Formula	Symmetry	Case	Functional	Remark	Result
HfS₄Sn	P3̄m1	-	DFT (LDA)	-	hole conductivity effective mass (directional harmonic mean) 0.770 m_0
HgS₂Zn	Cm	+1.6% (001) biaxial strain, out-of-plane dimension fixed	DFT-r2SCAN	-	hole conductivity effective mass (directional harmonic mean) 0.261 m_0; ΔE vs. the undeformed cell 4.957 meV atom⁻¹; average of the two in-plane principal stresses (tension taken as positive) 2.225 GPa
O₆Si₂Sn	C2	-	DFT-PBE	doubtful	hole conductivity effective mass (directional harmonic mean) 3.123 m_0
AlAs₃Ga₂	P3m1	biaxially strained by -0.75% in the (0001) plane	RPBE+D3(BJ)	-	hole conductivity effective mass (directional harmonic mean) 0.138 m_0
matlockite-type BaFCl	P4/nmm	-	r²SCAN+D4	-	hole conductivity effective mass (directional harmonic mean) 1.577 m_0
Ga₃InP₄	R3m	biaxially strained by -1.5% in the (0001) plane	DFT-PBEsol	-	hole conductivity effective mass (directional harmonic mean) 0.244 m_0; ΔE vs. the undeformed cell 5.600 meV atom⁻¹; average of the two in-plane principal stresses (tension taken as positive) -2.748 GPa
BaO₆SrZr₂	P4/mmm	+2.4% [001] uniaxial strain, lateral dimensions fixed	DFT-PBEsol	doubtful	hole conductivity effective mass (directional harmonic mean) 1.268 m_0
HfO₆Sr₂Zr	P4/mmm	-	DFT (LDA)	doubtful	hole conductivity effective mass (directional harmonic mean) 1.199 m_0